Simulation summary

| formula | space group | system | method | remark | mean density of states in a window of roughly ±0.2 eV centred on E$_{F}$ [states/eV per atom] | MCA energy (positive for easy-axis anisotropy) [meV atom⁻¹] |
|---|---|---|---|---|---|---|
| CoPt7 | Fm-3m | -1% biaxial strain in the (001) plane | GGA-PBEsol | doubtful | 1.437 | 0.027 |